Computed values

K3NiO2(O2)2 [P-1]
functional: r²SCAN
calculated Eg (direct): 0.60 eV

pyrochlore Hg2Ni2OF6
functional: r2SCAN+U
calculated Eg (direct): 1.09 eV